DFT results

compound & case & functional & remark & C_Q (e²qQ/h) of ¹⁷O [MHz] \\
\hline
amorphous InGaZnO$_4$ generated with a cooling rate of 270 K/ps & O atom (bonded to 3 In and 1 Zn; 3.77 Å from the defect) at an O vacancy (charge +2; the missing O was bonded to 1 In and 3 Zn; nearest metals Zn at 1.9 Å, Zn at 2.1 Å, In at 2.6 Å, Zn at 2.9 Å and Ga at 3.3 Å) & LAK on r2SCAN geometries & such values missed their lab check; a learned potential made the glass; includes a lasting rearrangement of the glass & 1.73 \\